- orthorhombic GaPH2Cl2 (Imm2): r2SCAN+D4 mass density 2.42 g/cm3, E_compound − E_competing phases -39 meV per atom
- hexagonal CsTaS3 (P6_3/mmc): DFT (r2SCAN) mass density 4.82 g/cm3, E_compound − E_competing phases 48 meV per atom, cohesive energy Ec 4.83 eV atom⁻¹, Fermi-level density of states 0.26 per eV per atom
- Hg9(BO3)2 (R-3): DFT (PBEsol) mass density 9.05 g/cm3
- hexagonal trirubidium arsenide (Rb3As) (P6_3/mmc): r2SCAN+rVV10 mass density 3.30 g/cm3, E_compound − E_competing phases -76 meV per atom, cohesive energy Ec 1.81 eV atom⁻¹